DFT results

We ran r²SCAN on an O atom (bonded to 3 In and 1 Zn; 3.19 Å from the defect) at interstitial H (charge -1; as H on metal; nearest metals In at 1.8 Å, In at 2.3 Å, Ga at 3.2 Å, Zn at 3.5 Å and Ga at 3.5 Å) in a-InGaZnO4 (low density, 5.53 g/cc) (remark: not checked against measurements; a learned potential made the glass; usually not the lowest form at this charge; without the cell's charged background, about 0.2 eV higher per unit of positive charge; with the core hole its sign may differ) and found that its initial-state O 1s binding-energy shift (relative to its element's mean in the defect-free film) is -0.44 eV and its initial-state O 1s binding-energy shift (relative to the same atom without the defect) is -0.07 eV.